| compound | functional | result |
|---|---|---|
| Ru(OH)F4(ads) on Ru(0001) | rev-vdW-DF2 | sum of net atomic Bader charges over the adsorbate -1.36 e; work function shift on adsorption at 1 adsorbate per 1.02 nm² 0.87 eV; top harmonic vibrational frequency of the adsorbed species 3557 cm⁻¹ |
| CH3C(O)CHC(CH2)O(ads) on Mo(321) | rev-vdW-DF2 | sum of net atomic Bader charges over the adsorbate -1.86 e; work function shift on adsorption at 1 adsorbate per 1.11 nm² -0.17 eV; top harmonic vibrational frequency of the adsorbed species 3041 cm⁻¹ |